Computed values

r2SCAN predicts that AlZnPdSc (F$\bar{4}$3m, no. 216) has an average Sc Bader charge of 1.52 e, an average Pd Bader charge of -1.78 e, an average Zn Bader charge of -0.68 e and an average Al Bader charge of 0.93 e.
r2SCAN gives Zn$_6$IrCa$_2$ (P$\bar{3}$m1, no. 164) an average Ca Bader charge of 1.37 e, an average Ir Bader charge of -1.51 e and an average Zn Bader charge of -0.21 e.
r2SCAN gives RuCo$_2$La (R$\bar{3}$m, no. 166) an average La Bader charge of 1.49 e, an average Co Bader charge of -0.33 e and an average Ru Bader charge of -0.82 e.
r²SCAN+rVV10 gives C$_6$H$_4$Cu$_2$N$_4$S$_2$ (P2$_1$/c, no. 14) an average Cu Bader charge of 0.71 e, an average C Bader charge of 0.55 e, an average N Bader charge of -1.35 e, an average H Bader charge of 0.11 e and an average S Bader charge of 0.13 e.
r²SCAN+U gives Sr2NiZrO6 (Fm-3m) an average Sr Bader charge of 1.63 e, an average Ni Bader charge of 1.62 e, an average Zr Bader charge of 2.57 e and an average O Bader charge of -1.24 e.
r2SCAN predicts that Cu2ZnSnS4 (I-42m) has an average Cu Bader charge of 0.53 e, an average Zn Bader charge of 0.95 e, an average Sn Bader charge of 1.53 e and an average S Bader charge of -0.89 e.
r2SCAN predicts that Zn$_3$Pt$_2$Ca$_4$ (C2/m, no. 12) has an average Ca Bader charge of 1.28 e, an average Pt Bader charge of -1.80 e and an average Zn Bader charge of -0.51 e.
r2SCAN gives W$_4$V$_5$Ta (P4/mmm, no. 123) an average Ta Bader charge of -0.15 e, an average V Bader charge of 0.65 e and an average W Bader charge of -0.78 e.
r2SCAN predicts that Sc4MgRh2 (R-3m) has an average Sc Bader charge of 1.38 e, an average Mg Bader charge of 1.37 e and an average Rh Bader charge of -3.44 e.
r2SCAN gives Ca2Ir3AgGe4 (P-4m2) an average Ca Bader charge of 1.45 e, an average Ir Bader charge of -1.20 e, an average Ag Bader charge of -0.19 e and an average Ge Bader charge of 0.22 e.
r2SCAN predicts that Y6C3Te2 (C2/m) has an average Y Bader charge of 1.69 e, an average C Bader charge of -2.40 e and an average Te Bader charge of -1.46 e.
r2SCAN gives Ni$_5$ZrSi$_2$ (Immm, no. 71) an average Zr Bader charge of 1.72 e, an average Ni Bader charge of -0.44 e and an average Si Bader charge of 0.23 e.